First-principles data

Compound & Symmetry & Functional & Remark & Result \\
\hline
HoYNBr3 & C2/m & r2SCAN+rVV10 shifted to the HSE06 gap & 4f levels left out & direct absorption onset at α = 1 μm⁻¹ 3.36 eV; computed absorption onset energy minus bandgap 0.52 eV; direct absorption onset at α = 10 μm⁻¹ 4.87 eV; direct contribution to the absorption coefficient at 589 nm 0.00 per μm; ideal PCE at 0.5 μm absorber thickness (direct transitions only) 1.3 % \\
Sc2RhGa8 & P4/mmm & r2SCAN & - & compression modulus 95 GPa \\
SrMgFe(PO4)2 & P-1 & r2SCAN+U shifted to the HSE06 gap & - & refractive index for 589 nm light polarised at an angle of 38° to the b-axis 1.69; refractive index at 589 nm at 19° to the c axis 1.70; principal refractive index at 589 nm (40° from a) 1.71 \\
KGaSi & P-6m2 & r2SCAN & - & compression modulus 37 GPa \\